At the r²SCAN level, oxygen trapped by the carbon vacancy in NbC in Fm-3m (oxygen absorbed from gaseous O2 at a site bordered by 6 Nb, counting the cost of creating the vacancy by moving one C to its elemental phase) (remark: not checked against measurements; the defect's cell may have distorted, which slightly raises its energy) shows a solution energy E_sol excluding zero-point energy of -3.03 eV and an E_sol (with ZPE) of -3.02 eV.
According to optB86b-vdW on r2SCAN geometries, a Sn atom occupying a N lattice site (Sn_N) in Ti2AlN in P63/mmc (remark: not checked against measurements) has a solution energy of Sn relative to bulk Sn and N2 of 10.06 eV.
At the optB86b-vdW on r2SCAN geometries level, a Fe atom occupying a Si lattice site (Fe_Si) in CoSi2 in Fm-3m (remark: not checked against measurements) shows a heat of solution of iron (references: bulk Fe and bulk Si) of 0.87 eV.
According to r²SCAN, a Pd atom occupying a Mo lattice site (Pd_Mo) in MoSi2 in I4/mmm (remark: not checked against measurements; may not be converged with the cell's size) has a heat of solution of palladium (references: bulk Pd and bulk Mo) of 2.37 eV.
At the PBEsol on r2SCAN geometries level, Ru_i in amorphous Y2O3 (+3 charge state, Fermi level at the middle of the gap, averaged over supercells using the most stable site in each) (remark: not checked against measurements; a learned potential made the glass; the glass settled further in some cells) shows an insertion energy relative to bulk Ru of 3.14 eV and a solution energy (atomic Ru reference) of -4.62 eV.
At the PBE0-D3(BJ) on r2SCAN+rVV10 geometries level, one H2 molecule in CaMgSi2O6 glass (most favorable site in one cell, center to nearest glass atom 2.13 Å before insertion, shortest contact after insertion 2.17 Å for H–O) (remark: not checked against measurements; a learned potential made the glass; bonds of the glass change) shows a solution energy E_sol (gas-phase reference, negative = bound) of 0.03 eV.
At the DD-PBE0 on r2SCAN geometries level, an extra La atom in borosilicate glass with four B to 15 Si (+1 charge state, Fermi level at the middle of the gap, averaged over supercells using the most stable site in each) (remark: not checked against measurements; the glass is a bond-switching model) shows a solution energy (atomic La reference) of -5.49 eV.
According to PBEsol on r2SCAN geometries, Ir_i in amorphous GeO2 (+2 charge state, Fermi level at the middle of the gap, averaged over supercells using the most stable site in each) (remark: not checked against measurements; a learned potential made the glass) has an insertion energy relative to bulk Ir of 3.64 eV and a solution energy (atomic Ir reference) of -4.73 eV.
At the HSE06 on r2SCAN geometries level, an extra Ni atom in amorphous SiBCN with 8% H (charge +2, Fermi level at mid-gap, mean over cells' lowest sites) (remark: not checked against measurements; the glass is a bond-switching model; the guest binds to a flaw of the glass in some cells; an electronic state is unsure; the glass settled further in some cells; this method may prefer other sites) shows a solution energy (atomic Ni reference) of -2.98 eV.
At the RPBE on rescaled r2SCAN geometries level, carbon trapped by the titanium vacancy in CoTi in Pm-3m (C adjacent to 2 Co and 4 Ti, one Co_Ti antisite formed by Co vacating its own site, E_f(vacancy) included, C source: CH4 (releasing H2), reference state for removed Ti: pure element) (remark: not checked against measurements; run without spin, though r2SCAN and PBEsol would make the crystal ferromagnetic; the whole cell distorts, so it may depend much on the cell's size; the whole cell distorts around the lone vacancy, so it may depend much on the cell's size; a site further from the vacancy may bind it more) shows a solution energy E_sol excluding zero-point energy of 1.96 eV and a solution energy including r2SCAN zero-point energy of 1.43 eV.
At the r²SCAN level, Na_i in amorphous Ta4N (optimized from starting points in the largest free-volume pockets, avg. over sites) (remark: not checked against measurements; a learned potential made the glass) shows an insertion energy relative to bulk Na of 2.49 eV.
According to PBE0-D3(BJ) on r2SCAN+rVV10 geometries, one H2 molecule in amorphous GeSe (at one cell's lowest site, centred 2.91 Å from the nearest atom of the undisturbed glass, closest contact H to Se 2.75 Å) (remark: not checked against measurements; a learned potential made the glass) has a solution energy E_sol (gas-phase reference, negative = bound) of -0.07 eV.
According to RPBE on rescaled r2SCAN geometries, the O interstitial (O_i) in WN in Pm-3m (most stable, O-for-N kick-out, O surrounded by 4 W, host N relaxed off lattice sites, μ_O from H2O with loss of H2) (remark: not checked against measurements; the lowest interstitial has a host atom off its site, which may take a high barrier to reach; in the undisturbed crystal it would dissolve less, bind to vacancies much more strongly and perhaps move faster) has a solution energy E_sol excluding zero-point energy of 1.07 eV and a solution energy including r2SCAN zero-point energy of 0.87 eV.
According to optB86b-vdW on r2SCAN geometries, Hf on Ta's site in TaC in Fm-3m (rich limits set by the pure elements or spontaneous vacancies, ignoring other compounds) (remark: not checked against measurements) has a heat of solution of bulk hafnium at the Ta-rich limit of -1.72 eV and a heat of solution of bulk hafnium at the C-rich limit of -2.31 eV.
At the r²SCAN level, interstitial C in Ta4N5 in I4/m (most stable site, C next to 1 N, host N displaced off the lattice sites, C taken from CH4 with release of H2) (remark: not checked against measurements) shows a solution energy E_sol excluding zero-point energy of 4.36 eV and an E_sol (with ZPE) of 3.84 eV.
At the r²SCAN level, Rh on C's site in Mo2C in Pbcn (remark: not checked against measurements) shows a solution energy of Rh relative to bulk Rh and diamond of 4.72 eV.